First-principles data

Within r2SCAN and r2SCAN+rVV10, monoclinic Ge3As2P (C2/m, monoclinic) is found to have an electronic dielectric constant of 12.3, an ionic contribution to the dielectric constant of 0.86, an optical refractive index of 3.51, a birefringence of 0.220, a sub-bandgap reflectance of 0.309 and an electronic polarizability of 25.8 Å³ per formula unit.

Within r2SCAN meta-GGA, tetragonal Au2CaF8 (I422, tetragonal) is found to have a mean on-site interatomic force constant (IFC) for Ca of 113 N/m, a mean on-site interatomic force constant (IFC) for Au of 572 N/m and a mean on-site interatomic force constant (IFC) for F of 147 N/m.

tetragonal CuLi3O3 (P42/mnm, tetragonal) was studied in r2SCAN meta-GGA, where its Li c-axis RMS displacement at 298 K equals 0.102 Å, its rms vibrational amplitude of lithium in a direction perpendicular to c at 298 K equals 0.130 Å, its Cu c-axis RMS displacement at 298 K equals 0.081 Å, its rms vibrational amplitude of copper in a direction perpendicular to c at 298 K equals 0.074 Å, its O c-axis RMS displacement at 298 K equals 0.095 Å and its rms vibrational amplitude of oxygen in a direction perpendicular to c at 298 K equals 0.085 Å.

Holes in CaLa2Te4 (I-42d) was studied in r2SCAN + spin-orbit coupling, where its 300 K Seebeck coefficient when doped to 1e+18 carriers per cubic centimeter equals 461 μV K⁻¹, its 300 K Seebeck coefficient when doped to 1e+19 carriers per cubic centimeter equals 266 μV K⁻¹, its 300 K Seebeck coefficient when doped to 1e+20 carriers per cubic centimeter equals 107 μV K⁻¹ and its 300 K Seebeck coefficient when doped to 1e+21 carriers per cubic centimeter equals 49 μV K⁻¹.